Relaxed structures from a DFT study of an In vacancy near the interface of Al2O3 on cation-terminated In0.5Ga0.5As(001)

They can include metastable forms and reference structures, such as a clean host or a free molecule. Learned potentials proposed many of the starting structures, and made any amorphous part.

A periodic cell (Al58As48Ga28H2In27O98, charge +2, net moment 1 μB), relaxed in r2SCAN:
261
Lattice="11.849 0 0 0 11.7451 0 0.4268 0.5867 31.418" pbc="T T T"
In 0.466 0.069 0.043
O 1.094 3.841 0.001
In 6.538 5.601 0.001
Ga 9.087 3.096 0.107
O 7.875 10.587 0.171
Ga 2.83 3.075 0.316
In 11.403 6.809 0.327
In 6.178 0.089 0.522
Ga 2.921 9.18 0.86
Ga 8.971 9.302 0.911
As 4.427 4.704 1.53
As 10.178 4.815 1.587
As 7.787 1.769 1.787
As 7.565 7.42 1.752
As 1.788 1.444 1.867
As 1.563 7.54 1.939
As 10.579 10.787 1.945
As 4.414 10.636 2.039
In 0.454 3.574 2.322
In 6.02 3.268 3.076
Ga 3.144 6.069 3.21
In 5.979 8.906 3.208
Ga 8.908 6.09 3.326
Ga 9.146 0.278 3.472
In 0.161 9.254 3.474
Ga 3.037 0.252 3.582
As 1.671 4.572 4.505
As 7.549 10.481 4.593
As 4.53 1.812 4.695
As 7.668 4.503 4.736
As 4.38 7.565 4.729
As 10.315 7.632 4.686
As 1.626 10.732 5.122
As 10.543 1.075 5.485
In 0.088 6.068 6.026
In 6.029 0.224 6.137
Ga 2.996 3.131 6.088
In 6.047 6.053 6.146
Ga 8.908 9.116 6.108
Ga 3.055 9.061 6.234
Ga 9.025 2.989 6.288
As 10.227 10.902 7.274
As 1.599 1.514 7.352
As 10.358 4.633 7.576
As 4.313 4.678 7.558
As 1.624 7.575 7.563
As 7.603 7.611 7.585
As 4.452 10.515 7.642
As 7.471 1.745 7.7
In 11.909 9.293 8.824
Ga 3.037 0.288 9.013
In 11.96 3.073 8.966
Ga 9.013 6.164 9.041
Ga 8.902 0.293 9.066
In 5.909 3.296 9.117
Ga 2.986 6.135 9.062
In 6.017 9.032 9.125
As 10.367 7.734 10.397
As 10.319 1.733 10.515
As 4.353 1.764 10.529
As 1.623 4.644 10.471
As 7.611 4.737 10.505
As 4.374 7.563 10.533
As 7.604 10.537 10.54
As 1.633 10.594 10.465
Ga 2.959 9.055 11.925
In 6.028 0.324 11.99
In 11.907 0.273 12.036
Ga 2.991 3.241 11.99
Ga 8.983 3.261 11.978
In 11.91 6.198 11.951
Ga 8.973 9.058 11.99
In 6.026 6.163 12.066
As 4.359 10.53 13.3
As 7.613 1.839 13.442
As 1.619 1.835 13.458
As 4.391 4.666 13.458
As 10.347 4.711 13.473
As 1.635 7.646 13.487
As 7.649 7.617 13.529
As 10.306 10.502 13.466
Ga 3.054 0.294 14.739
Ga 8.973 0.313 14.868
Ga 3.034 6.142 14.918
In 5.966 9.174 14.859
In 5.963 3.216 15
In 11.797 9.004 15.049
In 11.904 3.269 15.075
Ga 9.01 6.104 15.055
As 1.595 10.718 16.186
As 4.493 1.486 16.311
As 4.491 7.59 16.344
As 7.439 10.791 16.277
As 10.353 1.617 16.456
As 7.638 4.571 16.506
As 1.757 4.729 16.47
As 10.378 7.463 16.667
Ga 2.901 9.081 17.401
Ga 8.748 9.141 17.487
Ga 3.07 2.922 17.633
In 6.406 6.471 17.794
In 0.414 0.511 18.007
Ga 8.871 2.829 18.003
O 1.527 8.034 18.138
In 6.085 0.411 18.307
In 0.532 6.206 18.337
O 7.371 8.193 18.376
O 1.618 2.142 18.574
O 7.859 1.505 18.923
O 4.341 3.35 18.931
H 9.644 3.728 19
O 2.833 10.045 19.074
O 8.758 10.192 19.1
O 3.369 6.039 19.502
O 4.339 0.725 19.591
Al 1.374 9.014 19.586
O 5.751 10.286 19.667
O 0.748 4.629 19.766
Al 4.583 4.855 19.784
O 6.073 5.853 19.779
Al 7.24 9.317 19.765
O 11.524 9.356 19.833
O 11.665 11.788 19.929
Al 1.17 2.96 20.079
Al 10.205 10.655 20.122
Al 4.055 10.809 20.148
O 11.811 6.964 20.455
Al 4.398 2.263 20.586
Al 8.036 1.488 20.756
O 11.485 2.513 20.827
O 6.298 2.219 20.894
O 2.288 8.335 20.939
Al 3.119 6.826 20.997
O 9.597 0.497 21.116
O 2.623 2.939 21.091
O 7.216 8.223 21.193
Al 0.485 5.522 21.253
Al 11.029 8.349 21.33
O 4.774 4.04 21.369
Al 6.222 6.726 21.359
O 9.604 9.535 21.387
O 8.594 3.108 21.501
Al 11.448 0.854 21.632
O 3.212 10.63 21.793
Al 6.738 3.701 21.91
O 7.371 11.945 21.935
Al 10.321 3.298 21.956
O 2.148 5.671 21.99
O 4.575 6.939 21.983
O 4.333 1.203 22.173
O 10.989 4.921 22.238
O 1.273 0.935 22.389
Al 3.092 4.09 22.444
O 6.957 5.451 22.356
O 9.931 7.401 22.478
Al 8.524 8.56 22.495
O 0.362 9.056 22.516
Al 2.18 9.255 22.468
Al 6.009 1.099 22.63
Al 9.005 11.514 22.823
Al 2.897 12.112 22.824
O 10.888 11.446 23.022
O 11.035 2.335 23.266
O 6.548 2.711 23.364
Al 10.314 6.037 23.499
O 1.634 3.757 23.625
O 2.901 8.101 23.634
O 4.187 4.76 23.7
O 8.584 9.972 23.668
Al 1.067 2.069 23.798
Al 3.834 6.566 23.808
O 7.638 7.694 23.839
Al 11.828 10.226 23.814
O 8.866 1.184 23.975
Al 7.306 5.992 24.046
O 1.815 10.336 24.064
O 8.982 5.179 24.247
O 6.197 0.48 24.399
O 2.826 1.29 24.366
O 11.781 6.359 24.465
Al 7.356 1.801 24.619
O 5.308 6.812 24.742
Al 1.215 5.109 24.758
Al 10.343 1.706 24.923
Al 8.203 8.948 25.099
Al 2.422 8.984 25.098
O 12.119 1.468 25.247
O 11.047 9.557 25.24
Al 5.062 4.665 25.252
O 6.828 4.793 25.261
O 2.665 5.943 25.276
O 6.381 9.556 25.402
O 9.502 7.566 25.577
Al 8.57 4.154 25.727
Al 11.427 7.765 25.722
O 10.275 3.38 25.826
Al 3.721 1.465 25.89
Al 5.421 8.168 25.893
Al 6.102 11.236 25.871
O 4.647 3.037 25.982
O 7.859 2.531 26.096
O 1.269 8.311 26.223
O 3.752 8.762 26.217
O 9.781 0.512 26.298
O 1.068 4.32 26.353
O 4.597 11.81 26.562
O 8.615 9.712 26.698
Al 10.314 10.513 26.691
Al 0.766 1.068 26.853
O 4.561 5.364 26.927
O 2.423 1.503 27.139
Al 11.457 3.697 27.145
Al 2.649 5.116 27.053
O 11.162 6.555 27.09
Al 9.396 6.657 27.08
O 6.59 7.492 27.099
O 12.126 11.189 27.061
O 6.971 12.052 27.238
O 8.746 5.045 27.282
Al 8.486 1.272 27.382
Al 2.629 8.102 27.597
Al 4.887 3.664 27.749
O 11.592 2.093 27.904
O 1.947 6.467 28.022
Al 7.643 8.858 28.034
Al 5.623 6.337 28.134
O 10.839 9.465 28.208
O 3.139 3.823 28.259
O 4.192 7.573 28.417
Al 5.44 12.099 28.383
O 4.943 2.091 28.485
O 6.297 4.612 28.494
Al 12.136 6.241 28.493
O 8.881 7.477 28.488
O 6.068 9.739 28.469
O 8.876 2.665 28.563
Al 12.235 10.423 28.61
Al 8.037 4.203 28.727
O 1.979 9.527 28.684
Al 3.113 1.95 28.766
O 11.844 4.517 28.788
O 9.24 12.053 28.853
Al 10.552 1.438 29.227
O 3.731 11.902 29.173
Al 5.215 8.571 29.443
Al 9.995 8.514 29.46
O 8.437 9.513 29.532
O 11.462 7.234 29.725
O 11.759 11.782 29.713
O 6.202 7.114 29.76
Al 3.042 10.461 29.76
Al 8.075 11.166 29.817
O 6.529 12.053 29.892
O 1.774 2.136 29.962
Al 0.677 3.517 30.115
O 8.317 4.702 30.459
O 10.918 2.667 30.614
O 4.194 9.374 30.607
H 4.268 3.147 30.681
O 10.462 8.919 31.178
O 2.12 10.729 31.238

A periodic cell (Al58As48Ga28H2In27O98, charge +2, net moment 1 μB), relaxed in r2SCAN:
261
Lattice="11.849 0 0 0 11.7451 0 0.4268 0.5867 31.418" pbc="T T T"
In 0.495 0.158 0.044
In 6.562 5.662 0.002
Ga 9.134 3.171 0.09
Ga 2.684 3.343 0.243
O 7.886 10.634 0.174
In 11.45 6.726 0.335
In 6.118 0.093 0.474
Ga 2.906 9.219 0.888
Ga 8.985 9.318 0.887
As 4.372 4.838 1.509
As 7.661 1.86 1.642
As 10.299 4.754 1.679
As 1.72 1.691 1.849
As 7.551 7.495 1.761
As 10.561 10.867 1.911
As 1.494 7.665 2.037
As 4.402 10.677 2.069
In 5.971 3.377 3.013
In 0.074 3.223 3.137
Ga 8.983 0.404 3.235
Ga 3.087 6.154 3.209
Ga 8.943 6.138 3.254
In 6.004 8.986 3.286
Ga 3.046 0.454 3.479
In 11.896 9.412 3.583
As 1.729 4.627 4.633
As 7.663 10.525 4.62
As 4.603 1.873 4.672
As 10.263 1.87 4.716
As 7.556 4.687 4.677
As 10.321 7.645 4.73
As 4.307 7.67 4.748
As 1.687 11.015 5.224
In 6.093 0.26 6.115
Ga 3.063 3.124 6.117
In 0.141 6.148 6.104
Ga 8.905 3.246 6.204
In 5.944 6.155 6.162
Ga 9.014 9.149 6.239
Ga 3.048 9.186 6.292
As 1.687 1.309 7.207
As 10.469 10.784 7.343
As 4.369 4.628 7.609
As 10.373 4.667 7.574
As 1.667 7.63 7.64
As 7.625 7.579 7.597
As 7.621 1.716 7.654
As 4.573 10.511 7.659
In 11.901 2.945 8.858
Ga 3.071 0.183 9
In 11.805 9.182 8.954
Ga 9.034 11.901 9.02
In 5.997 3.19 9.092
Ga 3.01 6.098 9.074
Ga 9.007 6.127 9.072
In 6.059 8.981 9.157
As 1.628 4.525 10.39
As 10.352 1.637 10.517
As 4.378 1.694 10.487
As 7.633 4.664 10.521
As 10.366 7.602 10.507
As 1.66 10.498 10.468
As 7.653 10.493 10.546
As 4.405 7.51 10.553
Ga 2.985 9.001 11.942
In 6.039 0.259 11.978
Ga 3.015 3.175 11.95
Ga 9.017 3.194 11.97
In 11.948 6.055 11.963
Ga 8.987 9.011 12.03
In 11.966 11.955 12.038
In 6.056 6.103 12.071
As 4.386 10.473 13.314
As 7.635 1.772 13.426
As 4.402 4.607 13.438
As 1.659 1.787 13.455
As 10.367 4.621 13.497
As 1.655 7.563 13.475
As 10.343 10.457 13.475
As 7.664 7.56 13.551
Ga 3.083 11.993 14.746
Ga 3.058 6.083 14.92
In 5.988 9.122 14.877
Ga 8.999 12.011 14.875
In 5.987 3.166 14.982
In 11.828 8.942 15.044
In 11.933 3.2 15.09
Ga 9.033 6.048 15.062
As 1.613 10.675 16.183
As 4.513 1.456 16.313
As 7.454 10.755 16.277
As 4.502 7.542 16.352
As 10.373 1.564 16.47
As 7.648 4.526 16.503
As 1.771 4.686 16.472
As 10.395 7.421 16.669
Ga 2.917 9.043 17.407
Ga 8.768 9.111 17.494
Ga 3.084 2.891 17.641
In 6.428 6.437 17.797
In 0.439 0.467 18.021
Ga 8.887 2.796 18.003
O 1.534 8.007 18.139
In 6.097 0.389 18.316
In 0.542 6.18 18.34
O 7.386 8.166 18.376
O 1.628 2.115 18.577
O 7.868 1.481 18.924
O 4.354 3.333 18.931
H 9.664 3.699 18.991
O 2.841 10.022 19.071
O 8.767 10.172 19.098
O 3.373 6.023 19.5
O 4.345 0.708 19.589
Al 1.375 8.992 19.584
O 5.759 10.269 19.657
O 0.754 4.613 19.768
Al 4.587 4.84 19.784
O 6.079 5.836 19.779
Al 7.249 9.298 19.76
O 11.526 9.341 19.826
O 11.676 11.772 19.943
Al 1.176 2.942 20.079
Al 10.211 10.646 20.127
Al 4.059 10.792 20.146
O 11.819 6.953 20.456
Al 4.405 2.247 20.589
Al 8.04 1.477 20.759
O 11.487 2.503 20.821
O 6.303 2.209 20.889
O 2.29 8.322 20.939
Al 3.123 6.814 20.994
O 9.6 0.487 21.113
O 2.631 2.927 21.087
O 7.222 8.212 21.189
Al 0.489 5.509 21.256
Al 11.033 8.339 21.331
O 4.779 4.027 21.369
Al 6.226 6.716 21.358
O 9.609 9.527 21.388
O 8.598 3.1 21.496
Al 11.45 0.851 21.643
O 3.217 10.618 21.787
Al 6.74 3.692 21.909
O 7.372 11.932 21.931
Al 10.324 3.29 21.952
O 2.153 5.661 21.989
O 4.579 6.93 21.977
O 4.337 1.186 22.172
O 10.992 4.912 22.24
O 1.28 0.927 22.389
Al 3.099 4.08 22.443
O 6.959 5.443 22.354
O 9.932 7.392 22.471
Al 8.527 8.554 22.497
O 0.365 9.051 22.518
Al 2.183 9.247 22.465
Al 6.013 1.085 22.633
Al 9.006 11.504 22.823
Al 2.899 12.097 22.829
O 10.89 11.438 23.023
O 11.04 2.316 23.252
O 6.55 2.7 23.359
Al 10.313 6.034 23.499
O 1.636 3.751 23.613
O 2.911 8.101 23.631
O 4.193 4.754 23.698
O 8.589 9.966 23.668
Al 1.075 2.061 23.798
Al 3.838 6.562 23.807
O 7.635 7.693 23.834
Al 11.834 10.224 23.816
O 8.864 1.177 23.967
Al 7.301 5.993 24.045
O 1.826 10.338 24.057
O 8.979 5.181 24.24
O 6.199 0.473 24.397
O 2.831 1.289 24.363
O 11.783 6.363 24.458
Al 7.358 1.795 24.619
Al 1.218 5.111 24.741
O 5.315 6.812 24.735
Al 10.342 1.692 24.915
Al 8.207 8.947 25.103
Al 2.436 8.987 25.095
O 12.12 1.459 25.243
O 11.052 9.565 25.246
Al 5.065 4.66 25.252
O 6.828 4.791 25.255
O 2.667 5.945 25.26
O 6.386 9.555 25.399
O 9.5 7.572 25.565
Al 8.566 4.156 25.719
Al 11.434 7.777 25.717
O 10.268 3.372 25.794
Al 3.723 1.468 25.891
Al 5.427 8.166 25.89
Al 6.106 11.233 25.872
O 4.654 3.035 25.981
O 7.858 2.533 26.09
O 1.278 8.326 26.217
O 3.76 8.761 26.22
O 9.777 0.512 26.294
O 1.067 4.315 26.327
O 4.6 11.812 26.56
O 8.617 9.709 26.708
Al 10.313 10.516 26.707
Al 0.766 1.065 26.853
O 4.562 5.371 26.922
Al 2.646 5.119 27.038
O 2.423 1.5 27.136
Al 11.446 3.691 27.105
O 11.166 6.602 27.089
Al 9.4 6.673 27.077
O 6.591 7.492 27.099
O 12.12 11.191 27.079
O 6.972 12.058 27.231
O 8.755 5.056 27.266
Al 8.484 1.283 27.381
Al 2.624 8.111 27.603
Al 4.889 3.673 27.751
O 11.587 2.096 27.89
O 1.943 6.469 28
Al 5.619 6.349 28.138
Al 7.643 8.858 28.051
O 3.134 3.822 28.233
O 10.836 9.475 28.237
O 4.182 7.579 28.431
Al 5.435 12.105 28.369
O 4.944 2.1 28.491
O 6.3 4.627 28.495
Al 12.134 6.242 28.486
O 8.883 7.481 28.493
O 6.064 9.737 28.47
O 8.86 2.68 28.561
Al 12.227 10.44 28.638
Al 8.047 4.232 28.725
O 11.772 4.526 28.707
O 1.973 9.538 28.706
Al 3.112 1.964 28.763
O 9.245 12.066 28.848
Al 10.555 1.455 29.23
O 3.731 11.911 29.17
Al 10.004 8.502 29.482
Al 5.2 8.585 29.454
O 8.441 9.517 29.554
O 11.468 7.219 29.736
O 11.758 11.805 29.738
O 6.204 7.138 29.757
Al 3.036 10.481 29.777
Al 8.089 11.177 29.819
O 1.763 2.161 29.945
O 6.526 12.035 29.866
Al 0.671 3.565 30.023
O 8.356 4.776 30.444
O 10.924 2.707 30.59
O 4.181 9.387 30.63
H 4.19 3.283 30.738
O 1.513 4.671 31.093
O 10.466 8.868 31.21
O 2.136 10.798 31.26

A periodic cell (Al58As48Ga28H2In27O98, charge +3), relaxed in r2SCAN:
261
Lattice="11.849 0 0 0 11.7451 0 0.4268 0.5867 31.418" pbc="T T T"
In 0.486 0.16 0.03
Ga 9.134 3.165 0.094
Ga 2.661 3.345 0.229
O 7.886 10.63 0.171
In 11.455 6.696 0.337
In 6.124 0.087 0.478
Ga 2.904 9.22 0.886
Ga 8.985 9.314 0.873
As 4.356 4.828 1.513
As 7.667 1.856 1.658
As 10.3 4.727 1.707
As 7.547 7.49 1.764
As 1.687 1.705 1.879
As 10.553 10.874 1.923
As 1.49 7.663 2.039
As 4.4 10.672 2.078
In 5.966 3.372 3.007
In 11.857 3.159 3.219
Ga 3.07 6.143 3.206
Ga 9.009 0.443 3.27
Ga 8.942 6.134 3.251
In 5.996 8.976 3.288
Ga 3.036 0.449 3.472
In 11.896 9.411 3.576
As 1.706 4.615 4.635
As 7.659 10.528 4.605
As 4.595 1.872 4.669
As 7.557 4.68 4.671
As 10.314 7.647 4.733
As 4.298 7.656 4.752
As 10.348 1.704 4.877
As 1.681 11.026 5.239
In 6.092 0.268 6.105
Ga 3.053 3.126 6.101
In 0.131 6.15 6.099
Ga 8.931 3.21 6.16
In 5.955 6.145 6.163
Ga 8.996 9.168 6.213
Ga 3.057 9.189 6.29
As 1.679 1.309 7.192
As 10.435 10.78 7.381
As 7.602 1.745 7.646
As 4.354 4.629 7.601
As 10.359 4.663 7.553
As 1.67 7.634 7.629
As 7.623 7.59 7.595
As 4.576 10.518 7.652
In 11.897 2.956 8.84
Ga 3.079 0.206 8.983
Ga 9.004 0.213 9.016
In 11.852 9.184 8.963
In 5.985 3.212 9.09
Ga 3.008 6.103 9.063
Ga 9.015 6.132 9.051
In 6.056 8.995 9.157
As 1.624 4.533 10.376
As 4.378 1.704 10.484
As 10.356 1.657 10.511
As 7.634 4.681 10.508
As 4.404 7.513 10.543
As 10.366 7.614 10.487
As 1.679 10.528 10.466
As 7.656 10.51 10.535
Ga 3.014 3.194 11.937
Ga 2.99 9.01 11.936
In 11.961 0.225 12.035
In 6.036 0.277 11.973
Ga 9.019 3.211 11.956
In 11.956 6.069 11.95
Ga 8.993 9.028 12.012
In 6.06 6.114 12.065
As 4.392 10.479 13.306
As 1.664 1.801 13.445
As 7.642 1.786 13.415
As 4.404 4.615 13.429
As 10.367 4.637 13.484
As 1.658 7.574 13.467
As 7.669 7.576 13.535
As 10.347 10.463 13.466
Ga 3.087 12.008 14.738
Ga 3.064 6.095 14.913
In 5.993 9.129 14.876
Ga 9.001 12.021 14.865
In 5.993 3.179 14.979
In 11.832 8.955 15.044
In 11.93 3.214 15.086
Ga 9.04 6.066 15.055
As 1.622 10.686 16.176
As 4.522 1.465 16.306
As 4.505 7.549 16.348
As 7.458 10.766 16.268
As 10.376 1.568 16.459
As 7.658 4.538 16.494
As 1.778 4.692 16.462
As 10.403 7.43 16.665
Ga 2.922 9.054 17.407
Ga 8.772 9.12 17.495
Ga 3.087 2.893 17.642
In 6.434 6.442 17.799
In 0.443 0.47 18.023
Ga 8.892 2.795 18.004
O 1.532 8.021 18.13
In 6.098 0.396 18.33
In 0.571 6.183 18.356
O 7.386 8.176 18.368
O 1.627 2.122 18.57
O 7.874 1.483 18.92
O 4.355 3.339 18.923
H 9.669 3.707 18.982
O 2.842 10.03 19.067
O 8.768 10.179 19.093
O 3.36 6.024 19.497
O 4.34 0.714 19.583
Al 1.375 9 19.584
O 5.762 10.28 19.652
O 0.754 4.611 19.769
Al 4.58 4.845 19.783
O 6.07 5.844 19.774
Al 7.251 9.303 19.762
O 11.525 9.343 19.824
O 11.676 11.776 19.937
Al 1.175 2.94 20.081
Al 10.211 10.648 20.128
Al 4.059 10.798 20.148
O 11.823 6.952 20.452
Al 4.406 2.25 20.591
Al 8.042 1.477 20.761
O 11.485 2.503 20.818
O 6.303 2.208 20.882
O 2.291 8.325 20.935
Al 3.12 6.816 20.996
O 9.601 0.485 21.113
O 2.632 2.927 21.084
O 7.219 8.213 21.185
Al 0.488 5.508 21.259
Al 11.032 8.338 21.329
O 4.778 4.027 21.364
Al 6.225 6.717 21.358
O 9.605 9.525 21.382
O 8.598 3.099 21.493
Al 11.448 0.854 21.649
O 3.216 10.618 21.785
Al 6.74 3.69 21.907
O 7.371 11.93 21.929
Al 10.323 3.291 21.952
O 2.152 5.66 21.989
O 4.577 6.928 21.975
O 4.337 1.183 22.168
O 10.992 4.912 22.241
O 6.958 5.441 22.35
O 1.28 0.927 22.388
Al 3.097 4.08 22.444
O 9.932 7.391 22.469
Al 8.526 8.552 22.496
O 0.364 9.05 22.515
Al 2.182 9.247 22.465
Al 6.012 1.081 22.635
Al 9.005 11.501 22.824
Al 2.899 12.096 22.828
O 10.888 11.435 23.024
O 11.039 2.309 23.248
O 6.549 2.696 23.355
Al 10.312 6.035 23.501
O 1.634 3.749 23.613
O 2.91 8.098 23.631
O 4.192 4.752 23.697
O 8.588 9.963 23.668
Al 1.076 2.059 23.8
Al 3.836 6.56 23.808
O 7.632 7.69 23.832
Al 11.833 10.22 23.817
O 8.861 1.176 23.967
Al 7.302 5.988 24.042
O 1.824 10.335 24.056
O 8.979 5.176 24.238
O 6.197 0.471 24.399
O 2.831 1.288 24.363
O 11.783 6.361 24.459
Al 7.355 1.795 24.619
Al 1.217 5.109 24.742
O 5.311 6.806 24.74
Al 10.341 1.686 24.912
Al 8.205 8.943 25.104
Al 2.436 8.984 25.096
O 12.119 1.457 25.244
O 11.05 9.562 25.248
Al 5.063 4.663 25.253
O 6.827 4.787 25.254
O 2.668 5.94 25.264
O 6.386 9.551 25.404
O 9.496 7.567 25.565
Al 8.564 4.151 25.716
Al 11.434 7.775 25.717
O 10.264 3.364 25.791
Al 3.72 1.468 25.892
Al 5.426 8.162 25.892
Al 6.101 11.23 25.873
O 4.65 3.036 25.985
O 7.853 2.529 26.095
O 1.278 8.324 26.22
O 3.76 8.759 26.222
O 9.775 0.507 26.294
O 1.065 4.313 26.328
O 4.598 11.813 26.566
O 8.617 9.701 26.714
Al 10.311 10.511 26.709
Al 0.763 1.062 26.854
O 4.561 5.368 26.929
Al 2.645 5.116 27.039
O 2.42 1.499 27.139
Al 11.442 3.686 27.1
O 11.164 6.603 27.09
Al 9.398 6.668 27.076
O 6.588 7.49 27.106
O 12.114 11.189 27.084
O 6.968 12.052 27.236
O 8.758 5.048 27.266
Al 8.481 1.274 27.376
Al 2.622 8.109 27.604
Al 4.888 3.671 27.753
O 11.588 2.095 27.896
O 1.942 6.466 28.004
Al 5.616 6.345 28.141
Al 7.645 8.849 28.056
O 3.131 3.821 28.242
O 10.836 9.466 28.245
O 4.18 7.58 28.436
Al 5.431 12.107 28.37
O 4.943 2.101 28.499
O 6.303 4.622 28.5
Al 12.133 6.237 28.484
O 8.881 7.47 28.498
O 6.075 9.734 28.489
O 8.872 2.67 28.566
Al 12.222 10.437 28.641
Al 8.05 4.223 28.722
O 11.762 4.523 28.703
O 1.968 9.537 28.712
Al 3.111 1.962 28.763
O 9.237 12.054 28.844
Al 10.533 1.46 29.222
O 3.727 11.912 29.175
Al 10.006 8.489 29.486
Al 5.199 8.582 29.46
O 8.446 9.503 29.567
O 11.464 7.201 29.745
O 11.745 11.804 29.741
O 6.196 7.129 29.766
Al 3.032 10.481 29.778
Al 8.079 11.165 29.811
O 6.521 12.035 29.873
O 1.764 2.162 29.959
Al 0.659 3.562 30.014
O 8.357 4.764 30.449
O 10.92 2.703 30.596
O 4.176 9.386 30.635
H 4.177 3.256 30.761
O 1.497 4.674 31.087
O 10.467 8.845 31.223
O 2.136 10.806 31.267
In 6.996 6.238 31.413
